Simulation summary

crystal, symmetry, case, functional, remark, result
gaseous SiBrI, -, name: bromoiodosilylene, ωB97M-V without VV10//ωB97X-D3(BJ), -, dipole moment 0.93 D
transition state for WF₆ + cyclo[NHSiH₂NHSiH₂] → W(NHSiH₂NHSiH₂F)F₅ in the gas phase, -, singlet path; second reactant: a molecular model of a silazane ring of two Si; surface modeled: silicon nitride, ωB97X-D3(BJ), -, Si···F separation in the nascent bond 1.96 Å; Mayer bond order (MBO) of the Si–F bond being formed 0.43
V_O in Ru(0001)/a-Al₂O₃/Ru(0001), -, "3.5 Å from the electrode's outer plane at interface 1, in the amorphous Al2O3, at a site bonded to 3 Al, 10.5×10¹³ per cm²", HSE06, one site in one model; includes a wider rearrangement of the stack; run without spin; not checked against measurements, E_f at the electrode's EF (O₂ molecule reference) 4.85 eV; scavenging energy for moving this site's O to an interstitial site inside the electrode (negative = favourable) 5.94 eV; reaction energy for moving this site's oxygen atom to the nearer interface (negative = exothermic) 1.82 eV
Si, Fd-3m, "ordered alloy with Be on 1 of 16 Si sites, neutral Si15Be cell of symmetry F-43m, in shear on (111) along [11-2], other stresses relaxed", r2SCAN, -, Si-Be bond length (most elongated bond of this type) under a shear strain of 17.5% 2.268 Å; Si-Be bond length (most elongated bond of this type) under a shear strain of 21% 2.279 Å; Si-Be bond length (most elongated bond of this type) under a shear strain of 24.5% 2.297 Å; Si-Be bond length (most elongated bond of this type) under a shear strain of 28% 2.319 Å; Si-Be bond length (most elongated bond of this type) under a shear strain of 31.5% 2.345 Å; Si-Be bond length (most elongated bond of this type) under a shear strain of 35% 2.371 Å
non-crystalline InGaZnO₄ formed by cooling at 3 kelvin per picosecond, -, "O atom (bonded to 3 In and 1 Ga; 2.72 Å from the defect) at an O vacancy holding one H (charge -1; as H on metal; the missing O was bonded to 1 In, 1 Ga and 2 Zn; nearest metals Ga at 1.2 Å, Ga at 1.7 Å, Ga at 2.8 Å, Zn at 3.0 Å and In at 3.3 Å)", r2SCAN, "such values missed their lab check; a learned potential made the glass; it may ionize in a larger cell; metals trap two of the electrons, and in HSE06 such forms are almost never as stable as charge +1; the sign means little, as η is near 1", NQCC C_Q for ¹⁷O 1.90 MHz; quadrupolar asymmetry 0.98
titanium disilicide, Cmcm, point defect F_Ti, r2SCAN, not checked against measurements; a host atom left its site as it relaxed, "formation energy above that of the most favorable F site, at the Ti-rich extreme where the formation energy of a native defect falls to zero 2.93 eV; formation energy above that of the most favorable F site, at the Si-rich extreme where the formation energy of a native defect falls to zero 0.00 eV; ΔEf relative to the most stable F site (midpoint chemical potentials) 1.11 eV"
gaseous LaH2(OH), -, name: dihydrido(hydroxo)lanthanum, PBE0-D3(BJ)//ωB97X-D3(BJ), not checked against measurements, vertical ionization energy 8.36 eV; adiabatic ionization potential with rearrangement of the cation 6.11 eV; EA (vertical) 0.63 eV; EA_ad 0.68 eV; vertical detachment energy of the anion 0.78 eV
an isolated pair of neutral P and Hf atoms, -, "lowest electronic state found, head-on collision, by centre-of-mass energy", scalar-relativistic CCSD(T), not checked against measurements, minimum interatomic separation R_min in a collision at 1000 eV 0.568 Å
bare (0001) face of ruthenium, -, "tetrakis(tert-butoxo)hafnium adsorbed on a full inhibitor layer of (dimethylamino)trimethylsilane (bound by SiMe3(NMe2) → SiC5H14N* + ½ H2; 1.9 per nm²), less one molecule per cell,, 1.57 nm² cell", rev-vdW-DF2//r2SCAN+rVV10, "not checked against measurements; the inhibitors move aside, over an unknown barrier", non-dissociative adsorption energy (negative if bound) -0.97 eV
"loss of one H atom from adsorbed CHNHC to the Ni(111) surface, leaving CNHC* and H*", -, -, optB88-vdW//rev-vdW-DF2, the same calculation in rev-vdW-DF2 missed its lab check, forward activation barrier from the adsorbed reactant 1.01 eV
Cl adatom overlayer on Ni/Si-terminated NiSi(111), -, 1.16 nm² cell, optB88-vdW//rev-vdW-DF2, not checked against measurements; the surface itself rearranges, "average formation energy per adsorbate with respect to Cl₂ gas, 11.2 adsorbates/nm² -1.58 eV"
bare Cu(111), -, "surface Cu atom (bonded to 9 Cu, and to Br of the adsorbate; level with the adsorbate-free surface's top heavy atom; one of 4 alike) beside intact adsorbed AlBr3, coverage 1.14 per nm²", PBEsol ΔSCF on r2SCAN+rVV10 geometries, "its lab check passed, but had no case like this", Cu 2p3/2 core-level binding energy relative to EF (calibrated against one experimental peak) 932.56 eV; ΔEB(Cu 2p3/2) relative to the substrate line -0.25 eV
rutile TiO2 with 1 Sn for Ti in 16 formula units, -, "stress-free, space group Cm", PBEsol, not checked against measurements, "lowest Γ-point optical phonon frequency (48-atom cell, no LO-TO splitting) 30 cm^-1; highest Γ-point optical phonon frequency (48-atom cell, without LO-TO splitting) 794 cm^-1"
(210)-oriented magnesium oxide surface, Fm-3m, "15.9 Å slab, cut between atomic planes 0.94 Å apart, with Mg and O outermost on both sides, reconstructed in a cell of 4.20 × 9.38 Å, for the outermost O atom", r2SCAN, -, q_Bader -1.67 e; closest O-Mg contact 2.033 Å
free-standing (001)-cut slab of Pbca TiO₂ (brookite) containing 5 layers of metal atoms, -, "indexed on a 9.2 × 5.4 × 5.1 Å cell, bare", r2SCAN on r2SCAN+rVV10 geometries, not checked against measurements, surface energy σ (mean of both faces) 1.15 J/m2; abs. face-to-face vacuum-level offset 0.00 eV
CH₂NCH₂(a) → CH₂NCH(a) + H(a) on the Si-terminated (112) face of the tetragonal polymorph of WSi₂, -, -, harmonic transition-state theory on rev-vdW-DF2, this method missed its lab check on barriers, "decadic logarithm of the forward rate coefficient in s⁻¹ at 200 °C 2.3; decadic logarithm of the forward rate coefficient in s⁻¹ at 300 °C 4.2; decadic logarithm of the forward rate coefficient in s⁻¹ at 400 °C 5.5; log10 of the reverse rate coefficient in s⁻¹ per surface site at 300 °C, for unit coverages of the reacting species 5.7"